Simulation summary

Formula & Case & Functional & Remark & Isotropic ²⁷Al hyperfine coupling a [MHz] & Axial ²⁷Al hyperfine coupling b (A∥ = a + 2b) [MHz] \\
\hline
AlN (aluminum nitride) & Ir substituting for Al, charge -1, spin 3/2, about C3v symmetry, nucleus: Al with 4 N at 1.85 to 1.90 Å, 3.2 Å from the atom with the most spin, mean of 3 alike & PBEsol on HSE06 geometries & the isotropic part lacks core polarization & 3.32 & 0.48 \\
corundum (alumina) & Re substituting for Al, charge +1, spin 3/2, about C3 symmetry, nucleus: Al with 6 O at 1.84 to 1.99 Å, 3.56 Å from the atom with the most spin, mean of 3 alike & HSE06 & the isotropic part lacks core polarization & 4.48 & 0.74 \\